Simulation summary

compound, space group, system, theory, remark, result
TiSi2, Fddd, "interstitial Si, Si-Si dumbbell on Si's site, lowest such form found, with a the shortest axis and c the longest", PBEsol + dilute-defect thermodynamics with r²SCAN vibrations, not checked against measurements, log10 of the equilibrium concentration per lattice site at 400 °C (stoichiometric crystal) -17.3; log10 of the equilibrium concentration per lattice site at 400 °C (0.2 at.% excess Si) -12.1; log10 of the equilibrium concentration per lattice site at 400 °C (0.2 at.% excess Ti) -22.2
Ta(NtBu)(NEt2)3 adsorbed on bare Mo(110), -, "undissociated, 0.65 molecules/nm²", vdW-DF2, the same calculation in r2SCAN+rVV10 missed its lab check, adsorption energy (negative if bound) -0.92 eV